First-principles data

Hf₂InN₂ [P2/m] by optB86b-vdW (remark: doubtful: it includes the strain energy of another functional's geometry) → E_mix (ref. In₃N₂ and Hf₃N₂, both R3̄m) -167.5 meV per atom